- hexagonal GaN, Hg_Ga defect, charge +1, spin 1, about Cs symmetry, nucleus: Ga with 4 N at 1.93 to 1.95 Å, 1.95 Å from the atom with the most spin, mean of 3 alike: DD-PBE0 on HSE06 geometries (remark: the isotropic part lacks core polarization) isotropic hf interaction constant a of ⁶⁹Ga -38.9 MHz, anisotropic part (A∥ − a_iso)/2 of the ⁶⁹Ga hyperfine interaction 0.66 MHz